## Pd-In compound PdIn in C2/m, monoclinic, neutral indium vacancy defect (VIn) (next to 6 Pd), 30 atoms/cell
HSEsol results
density of states within about 0.4 eV of the Fermi energy: 0.327 states/eV per atom

## Au-In-Bi compound Au6InBi5 in R32, rhombohedral
vdW-DF-cx results
density of states within about 0.4 eV of the Fermi energy: 0.410 states/eV per atom

## V-Ir-Ni compound VIr8Ni2 in P-1, triclinic, substitutional palladium impurity at the iridium site (Pd_Ir) (site 4 of 4), site fraction 1/24
r²SCAN results
density of states within about 0.4 eV of the Fermi energy: 0.952 states/eV per atom

## WMo3P6As2 in Cm, monoclinic, substitutional selenium impurity at the phosphorus site (SeP) (site 2 of 6), site fraction 1/18
optB88-vdW results
density of states within about 0.4 eV of the Fermi energy: 0.227 states/eV per atom

## Y-Pd-Ag compound Y2Pd5Ag in I4/mmm, tetragonal
N12 results
density of states within about 0.4 eV of the Fermi energy: 0.172 states/eV per atom

## Mo-Pt-Ni compound MoPt4Ni3 in C2/m, monoclinic, neutral nickel vacancy defect (VNi) (next to 4 Mo and 8 Pt), 32 atoms/cell
PBEsol results
remark: doubtful: it relaxed to a cell whose proportions differ from the given one's by over 8%
density of states within about 0.4 eV of the Fermi energy: 1.360 states/eV per atom
near-EF spin polarization: -8.14 %
cell spin magnetic moment: 1.995 μ_B
maximum atom-resolved spin moment: 0.235 μ_B

## CuSbF6 in Fm-3m
LDA results
density of states within about 0.4 eV of the Fermi energy: 0.389 states/eV per atom
near-EF spin polarization: -18.54 %
maximum atom-resolved spin moment: 0.116 μ_B

## Ca2RuIr3Si4 in P-4m2, neutral Ru vacancy, 40-atom cell
HSE06 results
density of states within about 0.4 eV of the Fermi energy: 0.348 states/eV per atom

## hafnium niobium titanium carbide (HfNbTi2C4) in P-1, triclinic
LDA results
density of states within about 0.4 eV of the Fermi energy: 0.247 states/eV per atom

## silver copper tin antimonide (Ag11CuSn3Sb) in Pmm2, orthorhombic, neutral silver vacancy defect (VAg) (site 6 of 6), 32 atoms/cell
BEEF-vdW results
density of states within about 0.4 eV of the Fermi energy: 0.285 states/eV per atom

## strontium magnesium silicide (Sr2Mg5Si3) in P4mm, tetragonal, neutral silicon vacancy defect (VSi) (site 2 of 3), 30 atoms/cell
optB88-vdW results
density of states within about 0.4 eV of the Fermi energy: 0.233 states/eV per atom

## Pt-Pd-Sn compound Pt6PdSn in P4/mmm, tetragonal, neutral antisite tin on the platinum sublattice (SnPt) (next to 4 Pd and 8 Pt), 32 atoms/cell
LDA results
density of states within about 0.4 eV of the Fermi energy: 0.912 states/eV per atom

## TiCu2 in Fd-3m, Mn substituting for Cu, 1 in 16
HISS results
density of states within about 0.4 eV of the Fermi energy: 0.378 states/eV per atom
near-EF spin polarization: -2.35 %
maximum atom-resolved spin moment: 4.418 μ_B

## V5B2P in I4/mcm, tetragonal, neutral antisite phosphorus on the vanadium sublattice (P_V) (14-fold site), 32 atoms/cell
r²SCAN results
density of states within about 0.4 eV of the Fermi energy: 0.434 states/eV per atom

## Mn-Ir-Al compound Mn2IrAl in F-43m, cubic, neutral antisite manganese on the iridium sublattice (MnIr), 32 atoms/cell
r²SCAN results
density of states within about 0.4 eV of the Fermi energy: 0.389 states/eV per atom
near-EF spin polarization: -5.04 %
cell spin magnetic moment: 65.14 μ_B
maximum atom-resolved spin moment: 3.983 μ_B

## Nb-Co-Rh compound Nb3Co2Rh in Cm, monoclinic
PBEsol results
density of states within about 0.4 eV of the Fermi energy: 1.073 states/eV per atom
mixing energy relative to NbRh and NbCo in the P2/m structure: 20.13 meV atom⁻¹

## Hf-Zr-Ga-Bi compound Hf3Zr3GaBi2 in P-62m, hexagonal
LAK results
density of states within about 0.4 eV of the Fermi energy: 0.375 states/eV per atom

## 1T-VSe2, substitutional niobium impurity at the vanadium site (Nb_V), site fraction 1/9
HSE06+D3(BJ) results
density of states within about 0.4 eV of the Fermi energy: 0.198 states/eV per atom
near-EF spin polarization: 57.05 %
cell spin magnetic moment: 9.745 μ_B
maximum atom-resolved spin moment: 1.610 μ_B

## Ta-V-Mo compound Ta4VMo in I4/mmm, tetragonal
HSE06 results
density of states within about 0.4 eV of the Fermi energy: 0.972 states/eV per atom
Voigt–Reuss–Hill shear modulus: 39.00 GPa
Hill-averaged Young's modulus: 110.3 GPa
mixing energy relative to Ta2Mo and Ta2V in the P4/mmm structure: 4.192 meV atom⁻¹
VRH Poisson's ratio: 0.414
longitudinal wave speed cL in a polycrystal: 4.300 km s⁻¹

## Co2Ga2Sn in P-3m1, neutral Ga-on-Co antisite, 30-atom cell
r²SCAN results
density of states within about 0.4 eV of the Fermi energy: 0.501 states/eV per atom

## TaRhNiCu in I-4m2, Ru substituting for Rh, 20% Ru
TM results
density of states within about 0.4 eV of the Fermi energy: 0.501 states/eV per atom

## Sc4AuSeS2 in P2/m, monoclinic, neutral selenium vacancy defect (VSe), 32 atoms/cell
r2SCAN+SOC results
density of states within about 0.4 eV of the Fermi energy: 0.566 states/eV per atom

## Rh-Sn compound RhSn2 in Fm-3m, cubic, substitutional bismuth impurity at the tin site (BiSn), site fraction 1/16
OFR2 results
density of states within about 0.4 eV of the Fermi energy: 0.383 states/eV per atom

## Sc-Rh-Cu compound ScRhCu2 in P4/mmm, tetragonal
r2SCAN+SOC results
density of states within about 0.4 eV of the Fermi energy: 0.204 states/eV per atom

## ordered HfSe1.5Te0.5 in C2/m, monoclinic, neutral oxygen in an interstitial position (O_i), 24 atoms/cell
r²SCAN results
density of states within about 0.4 eV of the Fermi energy: 0.055 states/eV per atom

## La4AsTe7 in P-4m2
r²SCAN results
remark: doubtful
density of states within about 0.4 eV of the Fermi energy: 0.196 states/eV per atom

## molybdenum nitride (MoN) in P3m1, trigonal, substitutional zirconium impurity at the molybdenum site (ZrMo), site fraction 1/18
HSE06 results
density of states within about 0.4 eV of the Fermi energy: 0.434 states/eV per atom

## Cd-Sn-Bi compound CdSnBi2 in I-42d, tetragonal, neutral antisite tin on the cadmium sublattice (SnCd), 32 atoms/cell
HSE06 results
density of states within about 0.4 eV of the Fermi energy: 0.184 states/eV per atom

## Au-Cu-Sn compound Au2Cu2Sn in I4mm, tetragonal, substitutional cadmium impurity at the gold site (CdAu) (10-fold site), site fraction 1/10
HSE12 results
density of states within about 0.4 eV of the Fermi energy: 0.232 states/eV per atom

## W-Mo compound W2Mo5 in I4/mmm, tetragonal, neutral tungsten vacancy defect (VW), 35 atoms/cell
r²SCAN results
density of states within about 0.4 eV of the Fermi energy: 0.548 states/eV per atom

## Pd-Cu-In compound Pd3Cu3In2 in Pmmm, orthorhombic
r²SCAN results
density of states within about 0.4 eV of the Fermi energy: 0.308 states/eV per atom

## La2PtAuZn4 in Amm2, neutral Au vacancy, 32-atom cell
HSE06 results
density of states within about 0.4 eV of the Fermi energy: 0.468 states/eV per atom